Compound; Space group; Functional; Remark; Result
EuK₄P₂S₈; Ibam, #72; r²SCAN+rVV10; -; "mean Bader charge (K) 0.84 e; mean Bader charge (Eu) 1.52 e; mean Bader charge (P) 1.62 e; mean Bader charge (S) -1.01 e"
KRhCdH6; P312; HSE06; -; calculated band gap 3.26 eV
Al₂AuFe; P4/mmm, #123; r2SCAN; metallic, and in good metals electrons carry most of the heat; "bulk over shear modulus 2.03; longitudinal sound speed 5.06 km/s; transverse sound speed 2.76 km/s; mean sound speed 3.07 km/s; Debye temperature 381 K; minimum lattice thermal conductivity 1.0 W/(m K)"
I₄MgSr; P2/m, #10; r²SCAN+rVV10 shifted to the HSE06 gap; -; "refractive index at 589 nm (nearly perpendicular to the bc plane) 2.01; refractive index at 589 nm (along b) 2.04; refractive index at 589 nm (at 9° from c) 2.05"
Y3Al2Si4; C2/m; r2SCAN; -; "plasma frequency 4.06 eV; rms Fermi velocity 5.66 ×10⁵ m/s; resistivity times mean free path 18.0 ×10⁻¹⁶ Ω m²; lowest plasma frequency 3.42 eV; highest plasma frequency 4.61 eV; resistivity times mean free path along best axis 14.6 ×10⁻¹⁶ Ω m²"
AlGeLa; I4₁md, #109; r2SCAN; -; "interband ε2 (0.5 eV) 84; interband ε2 (0.75 eV) 45; interband ε2 (1 eV) 30; interband ε2 (1.25 eV) 29; interband ε2 (1.5 eV) 23; interband ε2 (2 eV) 14"
Br₆CrKMg; P3̄1c, #163; r²SCAN+U+rVV10 shifted to the HSE06 gap; -; "refractive index at 589 nm (across c) 1.94; refractive index at 589 nm (along c) 1.89"
TbCr6Ge6; Amm2; r2SCAN; metallic, and in good metals electrons carry most of the heat; "bulk over shear modulus 1.05; longitudinal sound speed 5.07 km/s; transverse sound speed 3.28 km/s; mean sound speed 3.60 km/s; Debye temperature 427 K; minimum lattice thermal conductivity 1.0 W/(m K)"